Computed values

formula; symmetry; system; theory; remark; work function [eV]
Cu3Au-type Ir3Ti(1 1 1) slab; -; thickness t = 11.1 Å; DFT-LDA; -; 5.4
Ba2Bi3O2Sr4(1 0 1) slab; #139; thickness t = 9.9 Å; TM; -; 2.8
Mg2Pt(1 0 1) slab; #140; thickness t = 6.3 Å; r2SCAN+SOC; -; 3.9
CNbTa(11-20) slab; #156; thickness t = 4.7 Å; DFT-LDA; -; 3.8
NiPY2(0 1 0) slab; #38; thickness t = 11.6 Å; GGA-PBEsol; -; 3.6
Co3Si2(0001) slab; #164; thickness t = 9.3 Å; HISS; -; 4.6
Al3Mg2Rh(10-10) slab; #194; thickness t = 13.6 Å; r2SCAN+SOC; -; 3.8
Pt3Si4Zr2(1 1 0) slab; #64; thickness t = 10.1 Å; HSE; -; 4.6
AuPd6Sb2(0 1 0) slab; #12; thickness t = 4.1 Å; HSE; -; 4.8
NiPTa4(1 0 1) slab; #124; thickness t = 7.6 Å; r²SCAN; -; 4.2
MoO2Sc(10-10) slab; #166; thickness t = 8.7 Å; HSE; doubtful; 4.1
Ir7Rh3(0 1 0) slab; #12; thickness t = 3.8 Å; r²SCAN; -; 5.6
Co2Fe3Ni7(0 0 1) slab; #5; thickness t = 6.0 Å; BEEF-vdW; -; 5.2
B2Ni5Zr(0 1 0) slab; #71; thickness t = 15.2 Å; HISS; -; 4.1
Mg5Y(10-10) slab; #155; thickness t = 4.8 Å; vdW-DF-C09; -; 2.9
AgRu5Sc6(0 0 1) slab; #71; thickness t = 20.2 Å; vdW-DF2; -; 4.3
PtAl4Ge; P4/mmm; (101) surface, 13.8 Å film; r2SCAN+SOC; -; 4.0
Rb2MnCu2Te4; -; (110) film, about 8 Å thick (on the ordered crystal's own axes), with Se for the outermost Te; DFT-LDA; -; 4.2
Mo2V3(11-20) slab; #166; thickness t = 6.3 Å; MS-B86bl; -; 4.6
GeNi3Se4(1 0 0) slab; #121; thickness t = 13.4 Å; SG4; -; 4.6
Co3PtRh(11-20) slab; #160; thickness t = 7.8 Å; r²SCAN; -; 4.6
Co3Cu(11-20) slab; #166; thickness t = 6.1 Å; AM05; -; 4.2
CoNiPtSi3(11-20) slab; #160; thickness t = 5.6 Å; optB88-vdW; doubtful: the cells may differ in a second way, such as a distortion that only some of them made, so their differences needn't come from the stated change; 4.9
CaFeSn3(1 0 0) slab; #107; thickness t = 4.7 Å; GGA-PBEsol; -; 4.0
Co3Pt(1 0 0) slab; #139; thickness t = 7.2 Å; GGA-PBEsol; -; 4.9
NbZnGa; P4/nmm; (100) surface, 9.2 Å film; rMS-RPBEl; -; 4.2
CNb6P2(1 1 0) slab; #12; thickness t = 6.3 Å; r²SCAN; -; 3.7
Nb2Te3; P21/m; (010) surface, 7.2 Å film; optPBE-vdW; -; 5.0
CSb2Sc2Y2(1 0 0) slab; #139; thickness t = 11.1 Å; HSE; -; 3.2
AuCu2Hf3Zn3(10-10) slab; #189; thickness t = 12.0 Å; r2SCAN+SOC; -; 4.0
PRhTa(0 0 1) slab; #62; thickness t = 7.1 Å; GGA-PBEsol; -; 4.3
NOY2(10-10) slab; #166; thickness t = 9.8 Å; HSE; -; 3.3